Simulation summary

gas-phase reaction As(CF3)3 → As(CF3)2 + CF3 by PBE0-D3(BJ) → initial-state As-C bond length for the ligand that is lost 2.021 Å, total WMBO to the leaving ligand 0.87, relaxed force constant (1/compliance constant) of the scissile bond 214 N/m, atoms-in-molecules (AIM) charge on the leaving ligand in the reactant -0.32 e, vertical electronic dissociation energy (unrelaxed fragments) 261 kJ mol⁻¹